Formula & Space group & System & Functional & Remark & Result \\
\hline
tetragonal Rb$_2$ZnGeSe$_4$ & I-42m, No. 121 & - & PET-MAD-S 1.6 (machine-learned potential) & - & volume 28.4 Å³/atom \\
rhombohedral ordered MgSn$_{0.5}$Ge$_{0.5}$Se$_3$ & R3, No. 146 & - & LAK & doubtful: it includes the strain energy of another functional's geometry & heat of formation -0.58 eV atom⁻¹ \\
hexagonal Fe$_3$Ni$_3$SbAs$_2$ & P-62m, No. 189 & - & SevenNet-0 (machine-learned potential) & not the ground state; doubtful: the cell and its end members may not have kept one structure & energy of mixing ΔE$_{mix}$ (reference states: FeNiAs and FeNiSb, both in space group P-62m) 17.91 meV atom⁻¹ \\
orthorhombic ordered TaGe$_{0.25}$Si$_{1.75}$ & Pmm2, No. 25 & - & DFT (PBEsol) & - & frequency of the lowest Γ-point optical mode (negative values denote imaginary frequencies) 133.4 cm-1; dimensionless electron–phonon coupling λ$_{el}$-ph 0.278; electron mean free path λ (300 K) 13.35 nm \\
monoclinic La$_3$Y$_3$InGa$_2$Ge$_3$ & C2, No. 5 & +3% (001) biaxial strain & DFT (PBEsol) & - & DOS near E$_F$ (about ±0.4 eV) 0.789 states/eV per atom; E$_{strain}$ 19.72 meV atom⁻¹; avg. in-plane stress (+ = tension) 3.862 GPa \\
cubic HfPtSi & F-43m, No. 216 & - & DFT-LDA & - & reciprocal of the direction-averaged inverse hole effective mass 0.480 m₀ \\
Mg2HgZn5Se8 & P3m1 & - & r2SCAN meta-GGA & - & reciprocal of the direction-averaged inverse hole effective mass 0.402 m₀ \\
ScInAl2N4 & P-4m2 & at 15 GPa & r2SCAN meta-GGA & without LO-TO splitting & highest Γ-point phonon frequency 818 cm-1 \\
Mg2Zn3SSe4 & R3m & - & r2SCAN meta-GGA & - & CBM effective mass 0.18 m₀ \\
monoclinic NaICl$_2$ & C2/c, No. 15 & +2% (001) biaxial strain & PBE0 & - & calculated direct band gap 3.447 eV; E$_{strain}$ 0.849 meV atom⁻¹; avg. in-plane stress (+ = tension) 0.198 GPa \\
trigonal LaMnSbO$_6$ & P312, No. 149 & - & PBEsol+SOC & - & magnetic moment per atom 0.33 μB/atom \\
rhombohedral MgAl$_2$SiO$_6$ & R-3, No. 148 & - & HSE06 hybrid DFT & doubtful: it includes the strain energy of another functional's geometry & heat of formation -2.88 eV atom⁻¹ \\
orthorhombic IrRh$_5$Co$_4$ & Cmmm, No. 65 & - & PET-OMat-S (machine-learned potential) & not the ground state & K$_0$ 148 GPa \\
orthorhombic MgAs$_2$ & Pna2$_1$, No. 33 & - & HISS+SOC & - & calculated bandgap energy 2.00 eV \\
rhombohedral ordered In$_{0.8}$Ga$_{0.2}$As$_{0.2}$Sb$_{0.8}$ & R3m, No. 160 & P = 6 GPa & DFT (PBEsol) & without LO-TO splitting & highest Γ-point phonon frequency 234 cm-1 \\
rhombohedral MgAl$_4$As$_4$Se & R3m, No. 160 & - & DFT (PBEsol) & without LO-TO splitting & highest Γ-point phonon frequency 378 cm-1 \\